When RhPt<sub>2</sub>Zn (P4/mmm, No. 123) is calculated with r²SCAN, the electric field gradient (EFG) V<sub>zz</sub> at platinum nuclei is -8.14 ×10²¹ V/m² and the quadrupole asymmetry parameter for platinum is 0.09.
When Mo<sub>2</sub>Ir<sub>3</sub>Zn (P4/mmm, No. 123) is calculated with r²SCAN, the electric field gradient (EFG) V<sub>zz</sub> at molybdenum nuclei is 1.52 ×10²¹ V/m², the unsigned quadrupole coupling constant (QCC) of Mo is 0.808 MHz and the highest pure quadrupole resonance frequency of molybdenum is 0.242 MHz.
When SrPdAuIn<sub>2</sub> (P4/nmm, No. 129) is calculated with r²SCAN, the electric field gradient (EFG) V<sub>zz</sub> at gold nuclei is -2.66 ×10²¹ V/m², the quadrupole asymmetry parameter for gold is 0.00, the unsigned quadrupole coupling constant (QCC) of Au is 35.2 MHz and the highest pure quadrupole resonance frequency of gold is 17.6 MHz.
We ran r²SCAN on Ta<sub>2</sub>Rh<sub>2</sub>Au (P4/mbm, No. 127) and found that its electric field gradient (EFG) V<sub>zz</sub> at gold nuclei is 13.6 ×10²¹ V/m², its quadrupole asymmetry parameter for gold is 0.00, its unsigned quadrupole coupling constant (QCC) of Au is 180 MHz and its highest pure quadrupole resonance frequency of gold is 89.9 MHz.
We ran r²SCAN on V<sub>2</sub>Rh<sub>6</sub>Ir (C2/m, No. 12) and found that its electric field gradient (EFG) V<sub>zz</sub> at iridium nuclei is -10.2 ×10²¹ V/m² and its quadrupole asymmetry parameter for iridium is 0.14.
When AuBO<sub>3</sub> (P2<sub>1</sub>/c, No. 14) is calculated with r2SCAN+rVV10, the electric field gradient (EFG) V<sub>zz</sub> at gold nuclei is -12.3 ×10²¹ V/m², the quadrupole asymmetry parameter for gold is 0.68, the unsigned quadrupole coupling constant (QCC) of Au is 163 MHz, the highest pure quadrupole resonance frequency of gold is 87.3 MHz and the electric field gradient (EFG) V<sub>zz</sub> at boron nuclei is 2.63 ×10²¹ V/m².
When Zr<sub>2</sub>Au<sub>2</sub>In (P4/mbm, No. 127) is calculated with r²SCAN, the electric field gradient (EFG) V<sub>zz</sub> at gold nuclei is -9.56 ×10²¹ V/m² and the quadrupole asymmetry parameter for gold is 0.51.
We ran r²SCAN on Ba<sub>3</sub>IrIn<sub>3</sub> (C2/m, No. 12) and found that its electric field gradient (EFG) V<sub>zz</sub> at iridium nuclei is -20.1 ×10²¹ V/m², its quadrupole asymmetry parameter for iridium is 0.07, its unsigned quadrupole coupling constant (QCC) of Ir is 397 MHz and its highest pure quadrupole resonance frequency of iridium is 199 MHz.
When CuAgAu (C2/m, No. 12) is calculated with r²SCAN, the electric field gradient (EFG) V<sub>zz</sub> at gold nuclei is 6.80 ×10²¹ V/m², the quadrupole asymmetry parameter for gold is 0.77, the unsigned quadrupole coupling constant (QCC) of Au is 90.0 MHz and the highest pure quadrupole resonance frequency of gold is 49.2 MHz.
We ran r²SCAN on Y<sub>3</sub>Ag<sub>2</sub>Au (P4/mmm, No. 123) and found that its electric field gradient (EFG) V<sub>zz</sub> at gold nuclei is -4.34 ×10²¹ V/m², its quadrupole asymmetry parameter for gold is 0.00, its unsigned quadrupole coupling constant (QCC) of Au is 57.4 MHz and its highest pure quadrupole resonance frequency of gold is 28.7 MHz.
We ran r²SCAN on Zr<sub>3</sub>TcHg<sub>2</sub> (P4/mmm, No. 123) and found that its electric field gradient (EFG) V<sub>zz</sub> at mercury nuclei is -9.47 ×10²¹ V/m² and its quadrupole asymmetry parameter for mercury is 0.16.
When MgZr<sub>2</sub>Ir<sub>2</sub> (Immm, No. 71) is calculated with r²SCAN, the electric field gradient (EFG) V<sub>zz</sub> at iridium nuclei is 25.8 ×10²¹ V/m², the quadrupole asymmetry parameter for iridium is 0.94, the unsigned quadrupole coupling constant (QCC) of Ir is 509 MHz and the highest pure quadrupole resonance frequency of iridium is 290 MHz.